DFT results

- LiSr3RhO6 [R-3c]: r²SCAN magnetization M 0.18 μB/atom
- AcCuPuO6 [C2]: r²SCAN magnetization M 0.00 μB/atom